Ag3 Hf1 Te4 (space group #215) by r²SCAN+rVV10 => E_f -0.32 eV per atom